We ran DFT-HSE06 on chalcopyrite AgGaSe₂ and found that its theoretical smallest direct gap is 1.419 eV. Measurements on AgGaSe2 (I-42d) find a band gap of 1.83 eV.
When orthorhombic ordered CdS₀.₇₅Te₀.₂₅ (space group Amm2) is calculated with OFR2, the theoretical smallest direct gap is 0.424 eV.
We ran TASK on trigonal RbIrSe₂ (space group P3̄m1) and found that its theoretical smallest direct gap is 1.862 eV.
When 3R-WSe₂ (-0.5% biaxial strain in the (0001) plane) is calculated with RS-DDH, the theoretical smallest direct gap is 2.082 eV. In the lab, unstrained WSe2 (2H, P63/mmc) shows a smallest direct gap of 1.73 eV.